First-principles data

| crystal | system | method | remark | result |
|---|---|---|---|---|
| bare Ru(0001) | trimethylamine adsorbed, 1.01 nm² cell | r2SCAN+rVV10 | - | shortest distance from the molecule's N to the surface's Ru 2.28 Å; net Bader charge of the adsorbed molecule 0.07 e |
| non-crystalline RuO₂ skin on Ru(0001) carrying 3.8 OH groups per nm² (native oxide of ruthenium, modelled) | (dimethylamino)trimethylsilane adsorbed, in-plane cell area 1.57 nm² | r2SCAN+rVV10 | includes a change of the surface's moments; includes a rearrangement of the surface; one patch of a glass that a learned potential made | shortest distance from the molecule's N to the surface's Ru 2.16 Å; elongation of the molecule's most stretched Si-N bond on adsorption 7 %; net Bader charge of the adsorbed molecule 0.31 e |